Calculated properties

We ran RPBE against the same mixture relaxed again on Hf<sub>15</sub>AcLaSr<sub>15</sub>O<sub>48</sub> (No. 1) (compare: mixture) and found that its energy above the competing-phase mixture (RPBE) is 14 meV atom⁻¹.

We ran RPBE against the same mixture relaxed again on CaYNi4 (F-43m) (compare: mixture) and found that its energy above the competing-phase mixture (RPBE) is 28 meV atom⁻¹.

We ran RPBE against the same mixture relaxed again on Ba13Au14Bi14 (P-3) (compare: mixture) and found that its energy above the competing-phase mixture (RPBE) is 14 meV atom⁻¹.

We ran RPBE against the same mixture on NiP3 (Im-3) (compare: mixture) and found that its energy above the competing-phase mixture (RPBE) is -16 meV atom⁻¹.

When Ni<sub>8</sub>Y<sub>3</sub>Ge<sub>8</sub> (No. 139) (compare: mixture) is calculated with RPBE against the same mixture relaxed again, the energy above the competing-phase mixture (RPBE) is 51 meV atom⁻¹.

When HfAg<sub>2</sub>Tl<sub>2</sub>Te<sub>4</sub> (No. 132) (compare: mixture) is calculated with RPBE against the same mixture relaxed again, the energy above the competing-phase mixture (RPBE) is -18 meV atom⁻¹.

When Si4N5 (C2/m) (compare: mixture) is calculated with RPBE against the same mixture relaxed again, the energy above the competing-phase mixture (RPBE) is 64 meV atom⁻¹.

We ran RPBE against the same mixture relaxed again on Zn<sub>8</sub>Au<sub>24</sub>Th<sub>4</sub>Ba<sub>11</sub>Cs (No. 191) (compare: mixture) and found that its energy above the competing-phase mixture (RPBE) is 20 meV atom⁻¹.

We ran RPBE against the same mixture relaxed again on Co<sub>2</sub>HfB<sub>2</sub> (No. 139) (compare: mixture) and found that its energy above the competing-phase mixture (RPBE) is -60 meV atom⁻¹.

We ran RPBE against the same mixture relaxed again on Zr<sub>8</sub>NiAs<sub>4</sub>Te<sub>8</sub> (No. 166) (compare: mixture) and found that its energy above the competing-phase mixture (RPBE) is 60 meV atom⁻¹.

We ran RPBE against the same mixture relaxed again on C15 Ir<sub>2</sub>Th (compare: mixture) and found that its energy above the competing-phase mixture (RPBE) is 7 meV atom⁻¹.

We ran RPBE against the same mixture relaxed again on hexagonal TaB<sub>2</sub> (compare: mixture) and found that its energy above the competing-phase mixture (RPBE) is 57 meV atom⁻¹.

When Zr<sub>16</sub>Hf<sub>4</sub>O<sub>37</sub>S (No. 1) (compare: mixture) is calculated with RPBE against the same mixture relaxed again, the energy above the competing-phase mixture (RPBE) is 78 meV atom⁻¹.

When Ba<sub>2</sub>As (No. 164) (compare: mixture) is calculated with RPBE against the same mixture relaxed again, the energy above the competing-phase mixture (RPBE) is -11 meV atom⁻¹.

We ran RPBE against the same mixture on BeSiP2 (I-42d) (compare: mixture) and found that its energy above the competing-phase mixture (RPBE) is -135 meV atom⁻¹.

We ran RPBE against the same mixture relaxed again on Lu5W2N5 (I4/mmm) (compare: mixture) and found that its energy above the competing-phase mixture (RPBE) is 74 meV atom⁻¹.

We ran RPBE against the same mixture relaxed again on Sn<sub>2</sub>Pt<sub>3</sub> (No. 63) (compare: mixture) and found that its energy above the competing-phase mixture (RPBE) is 27 meV atom⁻¹.

When Ti<sub>4</sub>KGeO<sub>2</sub>Te<sub>2</sub> (No. 123) (compare: mixture) is calculated with RPBE against the same mixture relaxed again, the energy above the competing-phase mixture (RPBE) is 33 meV atom⁻¹.

We ran RPBE against the same mixture relaxed again on Al<sub>8</sub>Pt<sub>4</sub>LiK (No. 166) (compare: mixture) and found that its energy above the competing-phase mixture (RPBE) is 46 meV atom⁻¹.

When Y<sub>4</sub>Te<sub>4</sub>I (No. 87) (compare: mixture) is calculated with RPBE against the same mixture relaxed again, the energy above the competing-phase mixture (RPBE) is 52 meV atom⁻¹.

When Ti6Pt7Ge3As4 (R3) (compare: mixture) is calculated with RPBE against the same mixture relaxed again, the energy above the competing-phase mixture (RPBE) is 45 meV atom⁻¹.

When TaTi<sub>47</sub>Hf<sub>15</sub>Si (No. 6) (compare: mixture) is calculated with RPBE against the same mixture relaxed again, the energy above the competing-phase mixture (RPBE) is 46 meV atom⁻¹.

When ZrCaSb<sub>2</sub> (No. 166) (compare: mixture) is calculated with RPBE against the same mixture relaxed again, the energy above the competing-phase mixture (RPBE) is 5 meV atom⁻¹.

We ran RPBE against the same mixture relaxed again on Ru5Si (P-62m) (compare: mixture) and found that its energy above the competing-phase mixture (RPBE) is 176 meV atom⁻¹.

We ran RPBE against the same mixture relaxed again on L21 TiFe<sub>2</sub>Ge (compare: mixture) and found that its energy above the competing-phase mixture (RPBE) is -48 meV atom⁻¹.

When Th<sub>3</sub>Sc<sub>5</sub>Cs<sub>2</sub>As<sub>4</sub>Te<sub>6</sub> (No. 166) (compare: mixture) is calculated with RPBE against the same mixture relaxed again, the energy above the competing-phase mixture (RPBE) is 46 meV atom⁻¹.

We ran RPBE against the same mixture relaxed again on Sr15LaBiCr15O64 (P-4) (compare: mixture) and found that its energy above the competing-phase mixture (RPBE) is 40 meV atom⁻¹.

We ran RPBE against the same mixture relaxed again on Ga<sub>2</sub>ZnGeAs<sub>4</sub> (No. 82) (compare: mixture) and found that its energy above the competing-phase mixture (RPBE) is 8 meV atom⁻¹.

We ran RPBE against the same mixture relaxed again on Ni<sub>23</sub>Y<sub>6</sub> (No. 225) (compare: mixture) and found that its energy above the competing-phase mixture (RPBE) is 44 meV atom⁻¹.